- BiTaO₄ (P2/c, #13): r2SCAN mean Ta–neighbor distance (6 nearest neighbors) 2.012 Å
- CoNiGa₂ (P4/mmm, #123), (3+3) SL: mBEEF magnetic moment per atom 0.15 μB/atom
- Cu₂O₃ (Fdd2, #43): r2SCAN conduction-band effective mass 1.09 m₀
- PbSeS (P21212), 2 + 2 superlattice: PBEsol optical transition energy (median) 2.639 eV